DFT results

ordered CdS0.2Te0.8 (Cm, monoclinic), (010) surface plane, 4.5 Å slab / HSE06 hybrid DFT / mean distance to the nearest neighbour: 2.646 Å / distance between the film's outermost nuclei: 3.120 Å / shortest distance between two atoms: 2.463 Å
TaSn2S4Se2 (Cm, monoclinic), two-dimensional crystal, thickness 1 layer / rVV10 / mean distance to the nearest neighbour: 2.560 Å / height between the outermost atoms: 3.379 Å / lattice constant a: 3.683 Å / lattice constant b: 19.98 Å
CdIn4P4Se (R3m, rhombohedral), (11-20) surface plane, 8.4 Å slab / r2SCAN meta-GGA / mean distance to the nearest neighbour: 2.524 Å / distance between the film's outermost nuclei: 6.878 Å / shortest distance between two atoms: 2.484 Å
Ba5SnS6 (barium tin sulfide) (C2/m, monoclinic), (010) surface plane, 19.9 Å slab / HSE06 hybrid DFT / mean distance to the nearest neighbour: 3.004 Å / distance between the film's outermost nuclei: 17.73 Å / shortest distance between two atoms: 2.664 Å
intermetallic Mg2Hf2Ti (I4/mmm, tetragonal), (110) surface plane, 4.2 Å slab / r2SCAN meta-GGA / mean distance to the nearest neighbour: 2.847 Å / distance between the film's outermost nuclei: 2.049 Å / shortest distance between two atoms: 2.717 Å
intermetallic VAu3 (P4/nmm, tetragonal), (100) surface plane, 4.7 Å slab / r2SCAN meta-GGA / mean distance to the nearest neighbour: 2.619 Å / distance between the film's outermost nuclei: 3.572 Å / shortest distance between two atoms: 2.090 Å
Co7Ge3 (cobalt germanide) (C2/m, monoclinic), (110) surface plane, 14.3 Å slab / DFT (PBEsol) / mean distance to the nearest neighbour: 2.338 Å / distance between the film's outermost nuclei: 13.15 Å / shortest distance between two atoms: 2.274 Å
AlP3 (aluminum phosphide) (R-3m, rhombohedral), (0001) surface plane, 9.1 Å slab / r2SCAN meta-GGA / mean distance to the nearest neighbour: 2.263 Å / distance between the film's outermost nuclei: 7.587 Å / shortest distance between two atoms: 2.203 Å
Mo2CoNi (I4/mmm), (100) surface, 5.5 Å film / r2SCAN meta-GGA / mean distance to the nearest neighbour: 2.559 Å / distance between the film's outermost nuclei: 3.636 Å / shortest distance between two atoms: 2.530 Å
PtPd2Ge4 (platinum palladium germanide) (R-3m, rhombohedral), (11-20) surface plane, 7.9 Å slab / r2SCAN meta-GGA / mean distance to the nearest neighbour: 2.469 Å / distance between the film's outermost nuclei: 6.232 Å / shortest distance between two atoms: 2.421 Å
Ta3TiC4 (tantalum titanium carbide) (I4/mmm, tetragonal), (100) surface plane, 6.6 Å slab / r2SCAN meta-GGA / mean distance to the nearest neighbour: 2.144 Å / distance between the film's outermost nuclei: 4.544 Å / shortest distance between two atoms: 2.067 Å
Ca2BiF (calcium bismuth fluoride) (P21/c, monoclinic), (001) surface plane, 6.9 Å slab / HSE06 hybrid DFT / mean distance to the nearest neighbour: 2.466 Å / distance between the film's outermost nuclei: 5.396 Å / shortest distance between two atoms: 2.175 Å